* gas-phase ligand exchange MnCp2 + Al(CH3)3 → Mn(CH3)Cp + Al(CH3)2Cp: collision-limit rate theory on PBE0-D3(BJ)//ωB97X-D3(BJ) (remark: not checked against measurements; no saddle was found, and the real rate may be far lower; a ground state's spin is unsure) upper bound on log10 k_HPL at 100 °C (k in cm³/molecule/s) -16.2, upper bound on log10 k_HPL at 200 °C (k in cm³/molecule/s) -14.7, upper bound on log10 k_HPL at 300 °C (k in cm³/molecule/s) -13.6, upper bound on log10 k_HPL at 400 °C (k in cm³/molecule/s) -12.9
* amorphous In-Ga-Zn oxide (In:Ga:Zn = 10:1:1), In atom (bonded to 4 O; to 5 O without the defect; 2.76 Å from the defect) at interstitial H (charge +1; as a hydroxyl; nearest metals In at 2.6 Å, In at 2.6 Å, Zn at 2.7 Å, In at 2.8 Å and In at 3.3 Å): r2SCAN meta-GGA (remark: not checked against measurements; a learned potential made the glass; without the cell's charged background, about 0.2 eV higher per unit of positive charge; with the core hole its sign may differ) initial-state contribution to the In 1s binding energy shift from the average over In atoms in the defect-free film 0.44 eV, initial-state In 1s core-level binding energy shift relative to the same atom in the defect-free structure 0.27 eV
* boron nitride [#186], B4 structure, fully relaxed (pure) shear in the (10-10)[-12-10] system: r2SCAN meta-GGA shortest B–N bond length at peak stress among bonds present in the unstrained crystal 1.48 angstrom, length of the longest original B–N bond at the stress maximum 1.75 angstrom
* GaAs(110) + 4.4 H/nm² (adsorbed on the bare surface), in-plane supercell area: 1.35 nm2: r²SCAN+rVV10 (remark: this method missed its lab check on level shifts) shift of the vacuum level from the unmodified surface, relative to the potential deep in the slab -0.15 eV
* single O vacancy near where noncrystalline Al₂O₃ meets the (11-20) face of ZnO, z = 1.7 Å into a-Al₂O₃ (z = 0 at interface 1), bonding neighbors: 3 Al: HSE06 hybrid DFT (remark: one site in one model) total spin magnetic moment (q = 0) 0.00 μ_B, nearest Al–Al spacing across the vacancy for q = 0 2.88 angstrom
* H₃PO₄-induced splitting of Al(NH₂)₂(NH₃)-NHAl(NH₂)₂(NH₃) (AlN model cluster) at its Al–N bond under aqueous conditions, 3 additional explicit water molecules, 1 M etchant, pathway in which the metal first binds the incoming group: r²SCAN-D4/SMD//B3LYP-D4 (remark: this method missed its lab check; the metal has fewer neighbors than in many solids, so may react far more easily than its film; the metal may hold too few waters; ωB97M-V's barriers on metals are below measured ones; forms with a further bridge, which can be much lower, were left out) ΔG‡(25 °C, largest rise from reactants or any earlier minimum) 59.5 kJ mol⁻¹, common logarithm of the transition-state theory (TST) rate per bond per second in 1 molar etchant at 25 °C 2.4
* bare monoclinic HfO2(001), Cl atom (bonded to Ta; Cl-Ta 2.31 Å) of intact adsorbed TaCl5, coverage 0.95 per nm²: r²SCAN+rVV10 (remark: the surface is metastable, as it has a lower form; at best metastable, as a reacted form is lower) vertical offset Δz from the highest non-H atom of the pre-adsorption surface 3.9 angstrom
* Al(C₂H₅)₃ on Al/Ir-terminated IrAl(110) in the presence of preadsorbed iridium (15.6 × 10¹⁴ atoms/cm²), periodic surface cell of 1.02 square nanometres: rev-vdW-DF2 (remark: this method missed its lab check on clean surfaces; a bond is so stretched that an adsorbate may be little more than its pieces; an adsorbed state may be short-lived; it may split as it lands) chemisorption or physisorption energy (negative if bound) -3.23 eV
* a-InGaZnO₄ at a surface coverage of 6.9 OH/nm², reaction O-H* + InMe2(dmp) → O-InMe(dmp)* + CH4 (first ligand exchange; dmp = 3-dimethylaminopropyl), computational cell spanning 1.16 nm^2: transition-state theory on rev-vdW-DF2//r²SCAN+rVV10 (remark: r2SCAN+rVV10 missed its lab check on barriers; one patch of a glass that a learned potential made) base-10 logarithm of the forward reaction rate constant (s⁻¹) from the adsorbed complex at 100 °C 5.5, base-10 logarithm of the forward reaction rate constant (s⁻¹) from the adsorbed complex at 200 °C 6.9, base-10 logarithm of the forward reaction rate constant (s⁻¹) from the adsorbed complex at 300 °C 7.8, base-10 logarithm of the forward reaction rate constant (s⁻¹) from the adsorbed complex at 400 °C 8.4
* tantalum disilicide [#180], vanadium-on-tantalum substitution, chemical-potential range limited by precipitation of the pure elements or by vacancies forming spontaneously, without other compounds as competing phases: r2SCAN meta-GGA (remark: not checked against measurements) heat of solution of bulk vanadium at the Ta-rich limit 0.22 eV, heat of solution of bulk vanadium at the Si-rich limit -1.16 eV
* amorphous SiO2 with 4.1 OH per nm², etch step (*O)2Si(OH)2 + HF(g) + HF(g) → (*O)2SiF(OH) + HF(g) + H2O(g) (HF replacing OH, with a second HF as the proton's relay), at a site where one Si atom starts bonded to O at 1.60, O at 1.63, O at 1.64, O at 1.64 Å, 1.45 nm² cell: transition-state theory on rev-vdW-DF2//r²SCAN+rVV10 (remark: r2SCAN+rVV10 missed its lab check on barriers; a higher saddle may lie on the way; one patch of a glass that a learned potential made; one site of one small amorphous model; the products lie above the transition state; the surface is metastable, as it has a lower form) log10 of the surface reaction rate constant in s⁻¹ at 25 °C, from the adsorbed state -0.5, log10 of the surface reaction rate constant in s⁻¹ at 250 °C, from the adsorbed state 4.8, log10 of the surface reaction rate constant in s⁻¹ at 600 °C, from the adsorbed state 7.6
* HfO₂ on InGa₃Zn₂O₈ (both amorphous), O vacancy with added F (charge +1; 1.1 Å into the amorphous InGa3Zn2O8 from the interface; nearest its centre are F at 0.0 Å, Hf at 2.0 Å and O at 2.6 Å) in a stack: PBEsol on HSE06 geometries (remark: atoms' shifts narrowly missed their lab check; one small model of the interface; includes a wider rearrangement of the stack) defect-induced initial-state Zn 2p core-level shift for one atom 3.4 Å from the defect center 0.57 eV, defect-induced chemical shift of the zinc 2p binding energy (initial state, one atom, lower-valued of 2 environments at 3.5 Å from the defect centre) -0.07 eV, initial-state Zn 2p BE shift due to the defect for the atom with the higher of 2 distinct values 3.5 Å from its center 0.12 eV